First-principles data

[PBEsol ΔSCF on r²SCAN geometries] zinc-blende ZnS (F-43m), P_S, charge +3, atom: S with 1 P at 2.17 Å and 3 Zn at 2.31 to 2.53 Å, 2.2 Å from the defect (remark: such values missed their lab check, which had only other elements): S 2p core-level shift relative to the perfect crystal = 1.91 eV
[PBEsol ΔSCF on r²SCAN geometries] CuAu-I ordered In0.5Ga0.5As (P-4m2), S_As-H_i complex, In and Ga in alternate (001) planes (the real alloy is mostly random), charge 0, atom: S with 1 Ga at 2.36 Å and 2 In at 2.57 Å, part of the defect (remark: such values missed their lab check, which had only other elements; one k-point can split like atoms by about 0.3 eV): S 2p core-level binding energy shift relative to substitutional S on the As site in charge state +1 = -0.67 eV
[PBEsol ΔSCF on r²SCAN geometries] 4H-SiC, O_C-S_C complex, 4H polytype, charge +2, on the C site with 4 Si at 1.89 Å, atom: S with 4 Si at 2.17 to 2.46 Å and 1 O at 2.75 Å, part of the defect (remark: such values missed their lab check, which had only other elements): S 2p core-level binding energy shift relative to substitutional S on the C site in charge state +2 = -0.49 eV
[r²SCAN ΔSCF] C (Fd-3m), Be on C's site next to S on C's site, charge 0, atom: S with 3 C at 1.70 to 1.71 Å and 1 Be at 1.76 Å, part of the defect (remark: such values missed their lab check, which had only other elements; one k-point can split like atoms by about 0.3 eV): S 2p core-level binding energy shift relative to substitutional S on the C site in charge state +2 = -3.67 eV, initial-state component of the S 2p XPS chemical shift, referenced to sulfur substituting for carbon in the +2 charge state = -3.82 eV, final-state contribution to the S 2p core-level shift relative to S on the C site in charge state +2 = 0.15 eV
[PBEsol ΔSCF on r²SCAN geometries] c-BN, Be_B-S_N complex, charge 0, atom: S with 3 B at 1.77 Å and 1 Be at 1.85 Å, part of the defect (remark: such values missed their lab check, which had only other elements): S 2p core-level binding energy shift relative to substitutional S on the N site in charge state +1 = -1.43 eV